DFT results

| compound | symmetry | functional | remark | result |
|---|---|---|---|---|
| SrMgZnSi2 | I-4m2 | SevenNet-l3i5 (machine-learned potential) | - | ΔH_f -0.32 eV atom⁻¹ |
| HgTlAlSeTe3 | P1 | LAK | doubtful: it includes the strain energy of another functional's geometry | ΔH_f -0.26 eV atom⁻¹ |
| Ta2Se5 | C2/m | r2SCAN | - | density ρ 5.220 g/cm^3; nearest-neighbor distance averaged over all atoms 2.414 angstrom; cell parameter a 10.14 angstrom; b 8.717 angstrom; unit-cell parameter c 6.882 angstrom; cell angle beta (conventional cell) 127.7 ° |
| WTa₅ | C2/m, #12 | HSE06 | - | N(E) within ~0.4 eV of E_F 0.901 states/eV per atom |